- ordered LiBiSe0.25S0.75 (space group Cm): r2SCAN meta-GGA enthalpy of mixing ΔH_mix from the P21/m end members LiBiS and LiBiSe 0.658 meV/atom